Simulation summary

Formula	Symmetry	Functional	Remark	Result	observed
La2Pt4Ge3P	Pm	r²SCAN	-	resistivity–mean free path product along the worst axis 24.3 ×10⁻¹⁶ Ω m²	-
B<sub>4</sub>GeO<sub>7</sub>	Pmn2<sub>1</sub>, no. 31	r²SCAN	-	number of electrons in occupied 2p states per O atom 4.9; barycentre of the filled part of the O 2p band referenced to the valence band edge E<sub>v</sub> -4.78 eV	-
NaPuF4	P4/mmm	r2SCAN shifted to the HSE06 gap	-	long-wavelength refractive index 1.52; high-frequency dielectric constant 2.32; refractive index at a wavelength of 589 nm 1.53; long-wavelength Δn 0.024; birefringence value (Δn) at λ = 589 nm 0.028; V<sub>d</sub> 63	NaPuF4 (phase not stated): refractive index 1.552 (middle principal value)
Bi<sub>3</sub>Ca<sub>4</sub>La<sub>2</sub>O<sub>2</sub>	I4/mmm, no. 139	r2SCAN+rVV10	-	single-crystal elastic constant C11 91.4 GPa; single-crystal elastic constant C12 46.5 GPa; single-crystal elastic constant C13 23.9 GPa; single-crystal elastic constant C33 120 GPa; single-crystal elastic constant C44 27.2 GPa; single-crystal elastic constant C66 60.2 GPa	-
Ca2Au3Zn4Sn	P-4m2	r²SCAN	-	formation energy per atom -0.49 eV atom⁻¹	-
AsI	C2/m, no. 12	r2SCAN+rVV10	-	Bader partial charge averaged over As sites 0.23 e; Bader partial charge averaged over I sites -0.23 e	-
Sb<sub>2</sub>V	I4/mcm, no. 140	r²SCAN	-	number of electrons in occupied 3d states per V atom 4.0; vanadium 3d band centre (filled states only, Fermi level at zero) -2.00 eV; number of electrons in occupied 5s states per Sb atom 1.7; antimony 5s band centre (filled states only, Fermi level at zero) -9.73 eV; number of electrons in occupied 5p states per Sb atom 3.4; antimony 5p band centre (filled states only, Fermi level at zero) -3.64 eV	-
C<sub>8</sub>H<sub>16</sub>F<sub>4</sub>O<sub>2</sub>Te	P-1, no. 2	r2SCAN+rVV10	-	average atomic basin volume of carbon from Bader analysis 8.2 Å3; average atomic basin volume of hydrogen from Bader analysis 6.5 Å3; average atomic basin volume of oxygen from Bader analysis 12.1 Å3; average atomic basin volume of tellurium from Bader analysis 14.5 Å3; average atomic basin volume of fluorine from Bader analysis 15.6 Å3	-
Cd<sub>3</sub>NaRbS<sub>4</sub>	Cm, no. 8	r2SCAN+rVV10	-	hull distance 32 meV atom⁻¹; cohesive energy 3.00 eV atom⁻¹; theoretical density 4.02 g/cm3	-
Ti4GaC3	P63/mmc	r²SCAN	-	number of electrons in occupied 3d states per Ti atom 2.7; titanium 3d band centre (filled states only, Fermi level at zero) -2.81 eV; number of electrons in occupied 4s states per Ga atom 1.2; gallium 4s band centre (filled states only, Fermi level at zero) -5.85 eV; number of electrons in occupied 4p states per Ga atom 2.3; gallium 4p band centre (filled states only, Fermi level at zero) -2.44 eV	-
Ga<sub>4</sub>Pt<sub>3</sub>Y	P4/mmm, no. 123	r²SCAN	-	Drude plasma energy ħΩ_p 5.99 eV; root-mean-square Fermi velocity 7.39 ×10⁵ m/s; figure of merit ρ<sub>0λ</sub> 10.9 ×10⁻¹⁶ Ω m²; lowest Drude plasma frequency 5.07 eV; largest principal plasma frequency 6.41 eV; ρλ product along the best axis 9.59 ×10⁻¹⁶ Ω m²	-
IrRh<sub>2</sub>Y<sub>3</sub>	P-3m1, no. 164	r²SCAN	-	electronic density of states N(E<sub>F</sub>) with SO coupling 0.41 per eV per atom; atomization energy per atom with SOC 5.73 eV atom⁻¹	-
Fe<sub>3</sub>ORh	Pm-3m, no. 221	r²SCAN	-	real part of the dielectric function at 633 nm 1.4; imaginary dielectric function ε<sub>2</sub>(633 nm) 23	-
C<sub>9</sub>H<sub>16</sub>DyNaO<sub>9</sub>	P-1, no. 2	r2SCAN+rVV10	-	atomic volume 9.2 Å3/atom	-
La6CN3F2	C2/m	r²SCAN	-	principal component of the electric field gradient at the carbon site -0.71 ×10²¹ V/m²; asymmetry parameter of the electric field gradient at C 0.11; principal component of the electric field gradient at the fluorine site 0.24 ×10²¹ V/m²; asymmetry parameter of the electric field gradient at F 0.24	-
ScZr2Rh9	P4/mmm	r²SCAN	metallic, and in good metals electrons carry most of the heat	Pugh ratio (K/G) 2.02; longitudinal sound velocity 5.88 km/s; transverse wave speed c<sub>T</sub> 3.21 km/s; average sound velocity 3.58 km/s; Θ<sub>D</sub> 432 K; κ<sub>L</sub>,min 1.1 W m⁻¹ K⁻¹	-